Calculated properties

NaCd4P3 (11-20) surface (R-3m, rhombohedral), 8.6 Å thick layer | TM (remark: doubtful: it includes the strain energy of another functional's geometry) | surface energy γ 0.64 J/m2
PtSi, (101) film, about 8 Å thick, with Ni for the outermost Pt | optB86b-vdW | workfunction 4.69 eV